With r2SCAN ΔSCF, we obtain for a Zn atom (neighbours O at 1.99, 2.01 and 2.01 Å; H at 1.65 Å; nearest metal Zn at 2.80 Å; 1.65 Å from the defect) at interstitial H (charge -1; as H on metal; nearest metals Zn at 1.7 Å, In at 2.0 Å, Ga at 2.4 Å, Zn at 3.0 Å and Ga at 3.1 Å) in a-InGaZnO₄ obtained at a quenching rate of 3 K ps⁻¹ (remark: not checked against measurements; a learned potential made the glass; usually not the lowest form at this charge; without the cell's charged background, about 0.2 eV higher per unit of positive charge) a XPS chemical shift ΔEb of the Zn 2p level relative to its mean in the defect-free film of -0.21 eV.